First-principles data

Crystal, Symmetry, System, Functional, Result
rock-salt LaSb, Fm-3m, -, DFT (PBE), density of states within about 0.2 eV of the Fermi energy 0.133 states/eV per atom; G_H 29.29 GPa; VRH-averaged elastic modulus E 74.03 GPa; C11 126.8 GPa; C12 14.90 GPa; C44 18.40 GPa
W2Ta, I4/mmm, constrained to the TaNi2 lattice, DFT (r2SCAN), density of states within about 0.2 eV of the Fermi energy 0.442 states/eV per atom; mean carrier speed at the Fermi energy 8.754 10⁵ m/s
Hg2Y, P6/mmm, constrained to the LaHg2 lattice, DFT (r2SCAN), density of states within about 0.2 eV of the Fermi energy 0.677 states/eV per atom; mean carrier speed at the Fermi energy 5.669 10⁵ m/s
InBP2, R3m, -, DFT (LDA), density of states within about 0.2 eV of the Fermi energy 0.102 states/eV per atom
MoTaNb, I4mm, -, DFT (PBEsol), "density of states within about 0.2 eV of the Fermi energy 0.875 states/eV per atom; mean carrier speed at the Fermi energy 5.282 10⁵ m/s; Drude plasma energy ħω_p averaged over directions 7.244 eV; Drude ħω_p (ab-plane component) 7.741 eV; unscreened plasma frequency along c 6.130 eV; product of resistivity and electron mean free path, averaged over directions 6.455 10⁻¹⁶ Ω m²"
C11b Pd2Hf, -, -, DFT (PBEsol), density of states within about 0.2 eV of the Fermi energy 0.622 states/eV per atom; mean carrier speed at the Fermi energy 4.294 10⁵ m/s; G_H 42.51 GPa; VRH-averaged elastic modulus E 118.3 GPa; C11 206.1 GPa; C12 195.9 GPa
δ′-NbN, -, -, revTPSS, density of states within about 0.2 eV of the Fermi energy 0.192 states/eV per atom; mean carrier speed at the Fermi energy 4.516 10⁵ m/s
WC-type MoP, -, uniaxial [0001] strain of -0.8%, AM05, "density of states within about 0.2 eV of the Fermi energy 0.386 states/eV per atom; mean carrier speed at the Fermi energy 6.285 10⁵ m/s; Drude plasma energy ħω_p averaged over directions 5.613 eV; Drude ħω_p (ab-plane component) 5.337 eV; unscreened plasma frequency along c 6.127 eV; product of resistivity and electron mean free path, averaged over directions 10.83 10⁻¹⁶ Ω m²"